compound & case & method & P-Ga distance at the transition state (a bond that the reaction forms) [Å] & H-N distance at the transition state (a bond that the reaction forms) [Å] & P-H distance at the transition state (a bond that the reaction breaks) [Å] & lower bound on the transition state's imaginary frequency [cm-1] \\
\hline
unpassivated clean GaN(10-10) surface & reaction PH3(g) → PH2* + H* (dissociative adsorption; PH2 goes to the Ga atom and H to the N atom) at two top atoms that face each other across a trough (bare Ga and bare N), 1.32 nm² cell & r2SCAN+rVV10 & 2.42 & 1.69 & 1.50 & 407 \\